DFT results

DFT-HSE06 predicts that the neutral Seᵢ defect in Zn₃HgSSe₃ (space group P1) (32-atom supercell, referenced to the pure elements) has a defect formation energy of 1.99 eV.